Computed values

A neutral mercury-on-selenium antisite defect (Hg_Se) (next to 1 Mg and 3 Zn) in MgHgZnSe3 [P3m1, no. 156] (24-atom cell) was studied in r2SCAN meta-GGA, where its average outward breathing displacement of the defect's nearest neighbours equals 0.149 Å and its maximum host-atom displacement equals 0.213 Å.

A neutral tellurium-site vacancy (V_Te) in IrPd2Te6 [P-31m, no. 162] (27-atom cell) was studied in r2SCAN meta-GGA, where its average outward breathing displacement of the defect's nearest neighbours equals 0.093 Å and its maximum host-atom displacement equals 0.124 Å.

A neutral Na vacancy in NaLi2BiBr6 [R3] (40-atom cell) was studied in r2SCAN meta-GGA, where its average outward breathing displacement of the defect's nearest neighbours equals -0.047 Å and its maximum host-atom displacement equals 0.216 Å.

Within r2SCAN+rVV10, a neutral chlorine-on-nitrogen antisite defect (Cl_N) in MnN2Cl2 [C2/m, no. 12] (35-atom cell) (remark: not the ground state) is found to have an average outward breathing displacement of the defect's nearest neighbours of 0.424 Å and a maximum host-atom displacement of 0.425 Å.

A neutral Au vacancy (site 1 of 3) in PdAu3 [Pmm2] (32-atom cell) was studied in r2SCAN meta-GGA, where its average outward breathing displacement of the defect's nearest neighbours equals -0.053 Å and its maximum host-atom displacement equals 0.095 Å.

A neutral strontium-site vacancy (V_Sr) in SrTiO3 [R-3c, no. 167] (40-atom cell) was studied in r2SCAN meta-GGA, where its average outward breathing displacement of the defect's nearest neighbours equals 0.075 Å and its maximum host-atom displacement equals 0.180 Å.

Within r2SCAN meta-GGA, a neutral gallium-site vacancy (V_Ga) (site 1 of 2) in In2GaP3 [R3, no. 146] (24-atom cell) (remark: doubtful) is found to have an average outward breathing displacement of the defect's nearest neighbours of -0.047 Å.

Within r2SCAN meta-GGA, a neutral antimony-on-aluminum antisite defect (Sb_Al) (next to 2 P and 2 Sb) in ordered AlP0.2Sb0.8 [Imm2, no. 44] (70-atom cell) is found to have an average outward breathing displacement of the defect's nearest neighbours of 0.237 Å and a maximum host-atom displacement of 0.441 Å.

Within r2SCAN meta-GGA, a neutral barium-site vacancy (V_Ba) (next to 8 Au and 4 Ge) in Ba2Au3Ge [Pmm2, no. 25] (24-atom cell) is found to have an average outward breathing displacement of the defect's nearest neighbours of -0.190 Å and a maximum host-atom displacement of 0.728 Å.

Within r2SCAN meta-GGA, a neutral sulfur-site vacancy (v_S) (site 1 of 10) in V3S5 [P1, no. 1] (32-atom cell) (remark: doubtful) is found to have an average outward breathing displacement of the defect's nearest neighbours of 0.173 Å and a maximum host-atom displacement of 0.258 Å.

Within r2SCAN meta-GGA, a neutral Ni-on-P antisite in ZrNi4P2 [P42/mnm] (28-atom cell) is found to have an average outward breathing displacement of the defect's nearest neighbours of 0.077 Å and a maximum host-atom displacement of 0.090 Å.

Within r2SCAN meta-GGA, a neutral Al vacancy in Cd4Al6O12S [I-43m] (46-atom cell) is found to have an average outward breathing displacement of the defect's nearest neighbours of 0.089 Å and a maximum host-atom displacement of 0.372 Å.

Within r2SCAN meta-GGA, a neutral iridium-on-germanium antisite defect (Ir_Ge) in CuIrGeS4 [Imma, no. 74] (28-atom cell) is found to have an average outward breathing displacement of the defect's nearest neighbours of -0.051 Å and a maximum host-atom displacement of 0.069 Å.

A neutral nickel-site vacancy (v_Ni) in Ta2V3Ni [R-3m, no. 166] (24-atom cell) was studied in r2SCAN meta-GGA, where its average outward breathing displacement of the defect's nearest neighbours equals -0.110 Å and its maximum host-atom displacement equals 0.133 Å.

Within r2SCAN meta-GGA, a neutral yttrium-on-rhodium antisite defect (Y_Rh) (site 2 of 3) in Y4Rh3Bi8 [P-4m2, no. 115] (30-atom cell) is found to have an average outward breathing displacement of the defect's nearest neighbours of 0.133 Å and a maximum host-atom displacement of 0.243 Å.

Within r2SCAN+D3(BJ), a neutral selenium-site vacancy (V_Se) (site 1 of 2) in Hf2NbSe2Te4 [P3m1, no. 156] (36-atom cell) is found to have an average outward breathing displacement of the defect's nearest neighbours of 0.007 Å and a maximum host-atom displacement of 0.028 Å.

A neutral calcium-site vacancy (V_Ca) in CaRh3Sn2 [P6mm, no. 183] (36-atom cell) was studied in r2SCAN meta-GGA, where its average outward breathing displacement of the defect's nearest neighbours equals 0.080 Å and its maximum host-atom displacement equals 2.459 Å.

Within r2SCAN meta-GGA, a neutral Ge-on-Rh antisite (site 2 of 3) in Sr2MgRh4Ge3 [P-4m2] (30-atom cell) is found to have an average outward breathing displacement of the defect's nearest neighbours of 0.077 Å and a maximum host-atom displacement of 0.079 Å.

A neutral strontium-site vacancy (V_Sr) in SrRuZnP [P4/nmm, no. 129] (32-atom cell) was studied in r2SCAN meta-GGA, where its average outward breathing displacement of the defect's nearest neighbours equals 0.017 Å and its maximum host-atom displacement equals 0.062 Å.

A neutral niobium-site vacancy (V_Nb) in Ta2NbO6 [P4_2/mnm, no. 136] (36-atom cell) was studied in r2SCAN meta-GGA, where its average outward breathing displacement of the defect's nearest neighbours equals 0.092 Å and its maximum host-atom displacement equals 0.117 Å.

Within r2SCAN meta-GGA, a neutral rhodium-on-ruthenium antisite defect (Rh_Ru) (site 3 of 3) in Y2Ru3RhSi4 [P-4m2, no. 115] (30-atom cell) is found to have an average outward breathing displacement of the defect's nearest neighbours of 0.033 Å and a maximum host-atom displacement of 0.033 Å.

A neutral germanium-on-aluminum antisite defect (Ge_Al) in La3AgAl3Ge2 [P31m, no. 157] (27-atom cell) was studied in r2SCAN meta-GGA, where its average outward breathing displacement of the defect's nearest neighbours equals 0.187 Å and its maximum host-atom displacement equals 0.308 Å.

A neutral Au-on-Zr antisite (11-fold site) in Zr6AuBi2 [P31m] (27-atom cell) was studied in r2SCAN meta-GGA, where its average outward breathing displacement of the defect's nearest neighbours equals -0.015 Å and its maximum host-atom displacement equals 0.216 Å.

Within r2SCAN meta-GGA, a neutral selenium-on-sulfur antisite defect (Se_S) (site 2 of 3) in Cd6S5Se [C222, no. 21] (24-atom cell) is found to have an average outward breathing displacement of the defect's nearest neighbours of 0.080 Å and a maximum host-atom displacement of 0.085 Å.